{"formula": "InAlP2 (P-4m2) with Se on 3.12% of the P sites (6.8×10²⁰ cm⁻³)", "case": "ordered alloy, periodic array of neutral dopants, at the undoped r2SCAN lattice, no spin-orbit coupling", "xc": "LAK on r2SCAN geometries", "remark": "not checked against measurements", "calculated undoped host band gap [eV]": 2.322}
{"formula": "NbN", "sg": "P-6m2", "case": "Cd on Nb's site", "xc": "RPBE on r2SCAN geometries", "remark": "not checked against measurements; a structure wasn't relaxed in its final electronic state", "solution energy of Cd relative to bulk Cd and bulk Nb [eV]": 5.07}
{"formula": "dissociation of gas-phase ScCl3(AsH3) on electron capture into neutral Cl and a loose fragment complex of overall formula ScCl2(AsH3)⁻", "xc": "CCSD(T)//ωB97X-D3(BJ)", "remark": "not checked against measurements; spin-contaminated", "reaction threshold energy from thermochemistry at 0 K [eV]": 4.41}
{"formula": "α-Al2O3", "sg": "R-3c", "case": "complex of a Zn atom occupying an Al lattice site and a Zr atom occupying an Al lattice site (Zn_Al–Zr_Al), charge -1, spin 1/2, about C1 symmetry, nucleus: Al with 6 O at 1.78 to 2.01 Å, 3.64 Å from the atom with the most spin", "xc": "PBEsol on HSE06 geometries", "e²qQ/h of ²⁷Al [MHz]": -6.62, "Voronoi spin population of the atom [electrons]": 0.006}